{"formula": "S at the Σ9 symmetric tilt boundary with GB plane (221) and tilt axis [1-10] in bcc Mo", "case": "substituting for Mo 1.8 Å from the boundary plane, one solute atom per 0.89 nm²", "xc": "r²SCAN", "remark": "this method missed its lab check", "segregation energy from a substitutional site in bulk Mo (negative if bound) [eV]": -2.22}